Calculated properties

1. Ga2AsSb in P1, no. 1: DFT-HSE06 calculated largest eigenvalue gap in the neighborhood of the Fermi level 0.753 eV, calculated HOMO-LUMO gap 0.753 eV; vs experiment: GaAs0.5Sb0.5 (alloy, F-43m): band gap 0.81 eV
2. mcbirneyite (copper(II) orthovanadate), Si dopant on a vanadium site (Si_{V}), 1 in 4: vdW-DF (remark: doubtful: the moment doesn't fit the electron count, so bands are partly filled on this k-mesh) net spin magnetization integrated over the cell 3.99 μB, maximum spin magnetic moment on a single atom 0.534 μB
3. VRuRhZn(110) surface in F-43m, no. 216, 4.2 Å film: DFT-r2SCAN calculated E_gap 0.0 eV
4. Mg2IrInO6 in R3, no. 146, Ni dopant on an Ir site (NiIr), 1 in 4: DFT-r2SCAN (remark: not the ground state) substitution energy 0.3 eV
5. CuVO3(010) surface in Cm, no. 8, 9.4 Å film: DFT-HSE06 calculated min. direct gap 0.665 eV
6. Au2AgSn4 in R-3m, no. 166: DFT-r2SCAN density of states within about 0.4 eV of the Fermi energy 0.381 states/eV per atom
7. SrCaN4 in C2, no. 5: HSE12s+SOC density of states within about 0.4 eV of the Fermi energy 0.356 states/eV per atom
8. YCo2P2 in P-3m1: DFT-PBEsol density of states within about 0.4 eV of the Fermi energy 0.660 states/eV per atom
9. Ta4Ru(100) surface in I4/m, no. 87, 3.6 Å film: DFT-r2SCAN density of states within about 0.2 eV of the Fermi energy 0.956 states/eV per atom
10. BaIrRh2In4(10-10) surface in R-3m, no. 166, 3.9 Å film: DFT-r2SCAN surface formation energy 1.0 J/m^2
11. Mn2Ge in P63/mmc, no. 194, As dopant on a Ge site (AsGe), 16.7% As: DFT-HSE06 density of states within about 0.4 eV of the Fermi energy 0.577 states/eV per atom, spin polarization near the Fermi level -48.14 %, net spin magnetization integrated over the cell 50.23 μB, maximum spin magnetic moment on a single atom 4.268 μB
12. SrLaNiO4 in Cmcm, Ti substituting for La, 1 in 4: BLYP density of states within about 0.4 eV of the Fermi energy 0.203 states/eV per atom, spin polarization near the Fermi level 4.76 %, net spin magnetization integrated over the cell 4.241 μB, maximum spin magnetic moment on a single atom 1.093 μB